Compound	Case	Functional	Remark	Result
ruthenium substituting for aluminum at the Σ9 (221)[1-10] symmetric tilt grain boundary in CsCl-type RuAl	substituting for Al 2.6 Å from the boundary plane, one antisite atom per 0.80 nm²	r2SCAN	not checked against measurements	E_seg relative to a substitutional site in bulk RuAl (negative if bound) 0.15 eV
Ru_Al substitutional defect at the RuAl(110)/Ti(0001) coincidence-lattice interface	one antisite atom per 1.26 nm², matched at 10:18 surface cells, rotated by 5.3°, Ti strained by -2.2% and -4.2%	r2SCAN	not checked against measurements; an idealized interface, with no sites tried inside the Ti; a lower structure may exist; a lower, rearranged form isn't counted	minimum segregation energy over all sites, relative to a substitutional site in bulk RuAl (negative if bound) -0.53 eV